First-principles data

r2SCAN on HSE06 geometries run on 4H-carborundum in P6_3mc, no. 186, substitutional titanium impurity at the silicon site next to the fluorine interstitial, 4H polytype, charge 0, spin 1/2, on the quasi-cubic site of Si, about Cs symmetry, nucleus: Si with 4 C at 1.81 to 1.96 Å and 1 Ti at 2.58 Å, 2.58 Å from the atom with the most spin (remark: this charge is never the stable one; rough, as it's sensitive to the k-mesh; the isotropic part lacks core polarization) finished: isotropic HFCC of ²⁹Si = -2.96 MHz, A_dip(²⁹Si) (A∥ = A_iso + 2A_dip) = -1.27 MHz
hybrid DFT (HSE06) run on diamond cubic Si in Fd-3m, Pt on Si's site next to Sb on Si's site, charge 0, spin 1/2, about Cs symmetry, nucleus: Si with 3 Si at 2.33 to 2.35 Å and 1 Sb at 2.53 Å, 4.07 Å from the atom with the most spin (remark: the isotropic part lacks core polarization) finished: isotropic HFCC of ²⁹Si = -15.0 MHz, A_dip(²⁹Si) (A∥ = A_iso + 2A_dip) = -4.09 MHz
hybrid DFT (HSE06) run on β-trisilicon tetranitride, silver interstitial, charge 0, spin 1/2, about C3h symmetry, nucleus: Si with 4 N at 1.72 to 1.77 Å, 2.71 Å from the atom with the most spin, mean of 3 alike (remark: the isotropic part lacks core polarization) finished: isotropic HFCC of ²⁹Si = 3.87 MHz, A_dip(²⁹Si) (A∥ = A_iso + 2A_dip) = -1.01 MHz